GeSeSnTe [Pm], v_{Ge}⁰ defect, 32-atom supercell, referenced to the pure elements by r2SCAN (remark: doubtful: it includes the strain energy of another functional's geometry) => formation energy E_f 0.16 eV
IrO₆Sr₃ [R3̄], S_{O} defect (site 1 of 2), substituted fraction x = 1/24 by PBEsol (remark: not the ground state) => total spin magnetic moment of the cell 12 μB, max. atomic spin moment m_s 1.302 μB
MgPSe₃ [R3̄], isolated sheet, thickness of 3 layers by r²SCAN+rVV10 => E_vac − E_VBM 6.26 eV
Cr₂K₂O₈Pb [R3̄m], v_{Cr}⁰ defect, simulation box of 26 atoms by PBEsol => theoretical maximum bandgap in the neighbourhood of the Fermi energy 1.668 eV, theoretical HOMO-LUMO energy gap ΔE_HL 1.668 eV
CaGaNi₂ [P6₃/mmc] by PBEsol => stiffness matrix element C33 92.97 GPa, stiffness matrix element C44 17.70 GPa, ν_H 0.297, speed of sound (longitudinal, polycrystalline) 4.637 km s⁻¹, transverse sound velocity v_t of the polycrystalline aggregate 2.490 km s⁻¹, θ_D from the mean sound velocity 319.6 K
Ba₂Se₅Si [Cm] by LDA => theoretical maximum bandgap in the neighbourhood of the Fermi energy 0.972 eV, theoretical HOMO-LUMO energy gap ΔE_HL 0.972 eV
AlFe₄GaTi₂ [Pmma], Hf_{Ti} defect (14-fold site), Hf doping level: 25% by optB86b-vdW (remark: doubtful) => electronic density of states near the Fermi level (within about 0.4 eV) 0.913 states/eV per atom, spin polarisation in the vicinity of the Fermi level -42.02 %, total spin magnetic moment of the cell 7.387 μB, max. atomic spin moment m_s 1.322 μB
As₂Sc₃Se [Immm], (001) surface, 11.5 Å slab by PBEsol => electronic density of states near the Fermi level (within about 0.2 eV) 0.494 states/eV per atom